First-principles data

Si dangling bond back-bonded to three Si atoms near the nitrided SiO₂/Si(001) interface, 1.4 Å on the Si side of interface 1, EF − E_VBM(Si) = 0, against free H₂ molecules by HISS (remark: one site in one model; not checked against measurements) -> E_f from the H-passivated site, q = +1 1.23 eV, E_f from the H-passivated site, q = 0 1.26 eV, E_f from the H-passivated site, q = -1 2.42 eV